Computed values

Bi₂In₃OF₁₃ in P1̄, no. 2
functional: r²SCAN+rVV10
mass per unit volume: 6.99 g/cm³
energy above the convex hull of competing phases: 60 meV/atom
cohesive energy: 4.08 eV/atom

BaMg3Ga2Ge2O10Cl2 in P-1
functional: HSE
energy above the convex hull of competing phases: 30 meV/atom